DFT results

Formula  Space group  Functional  Lowest ω_opt(Γ) (< 0 if imaginary) [1/cm]
ordered Ga₀.₇₅Al₀.₂₅As  No. 115  DFT-PBEsol  64.51